Calculated properties

Pt [Fm-3m], +2.25% biaxial strain in the (111) plane, other dimensions held by r²SCAN → average nearest-neighbor distance 2.807 Å, shortest Pt–neighbor distance in the first coordination shell 2.807 Å, longest Pt–X distance (X = first-shell neighbor) 2.849 Å
half-Heusler PdSnTi [No. 216] by GLLB-SC → calculated min. direct gap 1.365 eV
fluorite-type BaBr2 [Fm-3m] by M06-SX → calculated VBM–CBM gap 5.69 eV
CuGdO2 [No. 194], at 3 GPa by r²SCAN → maximum atom-resolved spin moment 6.909 μB
C4HgMgN4S4 [No. 82] by r²SCAN → static dielectric constant κ 5.4
KNaS2Zn [No. 156] by GGA-PBEsol → calculated VBM–CBM gap 0.28 eV
HgSe2Te2Zn3 [No. 156] by LDA → heat of formation -0.40 eV per atom
rock-salt barium oxide [No. 225] by r2SCAN+D4 → V/N 21.1 Å3/atom
BaPtS [P63/mmc] by LDA (remark: doubtful: it includes the strain energy of another functional's geometry) → heat of formation -1.23 eV per atom
ordered GaTe0.5Se0.5 [No. 187] by PET-OMAD-S+D3(BJ) (machine-learned potential) → G_VRH 22.31 GPa, polycrystalline Young's modulus (Hill) 55.68 GPa, C11 85.14 GPa, C12 26.61 GPa, C13 16.15 GPa, C33 54.27 GPa
ordered ZnS0.4Te0.6 [No. 119] by PET-OMAD-S (machine-learned potential) (remark: without LO-TO splitting) → highest-frequency Γ mode without LO–TO splitting 281 cm-1
vanadium disilicide (VSi2) [No. 70] by SevenNet-l3i5 (machine-learned potential) → lowest zone-center optical phonon frequency (negative if imaginary) 158.2 cm-1
Mg2Pd3Sb [P-3m1], +2.4% biaxial strain in the (0001) plane, other dimensions held by PET-MAD-S 1.6 (machine-learned potential) (remark: without LO-TO splitting) → highest-frequency Γ mode without LO–TO splitting 240 cm-1
GeMg4N8Si3 [No. 1], +2.4% uniaxial strain along [010] by PBE0 → calculated VBM–CBM gap 5.74 eV
Ti3Cu2 [I4/mmm], on the lattice of Zr3Cu2 by HSE (remark: without LO-TO splitting) → highest-frequency Γ mode without LO–TO splitting 182 cm-1
CdPtF6 [R-3] by r²SCAN → heat of formation -1.92 eV per atom